formula; symmetry; theory; result
Ti5ZrC3; C2/m; r²SCAN; "ρ_calc 4.88 g/cm3; formation energy with respect to competing phases 71 meV per atom; crystal binding energy relative to isolated atoms 6.45 eV atom⁻¹; density of states at the Fermi energy 0.60 per eV per atom"
GaAcO3; Pm-3m; HSE; calculated band-gap energy 5.05 eV